Simulation summary

## Rb2PdF2Cl2 (Pmm2), neutral vacant fluorine site (VF), 28-atom supercell, elemental reference states
DFT-HSE06 results
remark: doubtful: it includes the strain energy of another functional's geometry
formation energy: 3.86 eV

## FeSi (Pm-3m), arsenic dopant on a silicon site (AsSi), substitution level 1/16
DFT-r2SCAN results
substitution energy: 2.53 eV

## WPd5Pt3 (Imm2)
DFT-r2SCAN results
volume: 15.1 Å³ per atom

## Ag7Cu (I4/mmm), neutral vacant copper site (VCu), 32 atoms/cell
BEEF-vdW results
density of states within about 0.4 eV of the Fermi level: 0.274 states/eV per atom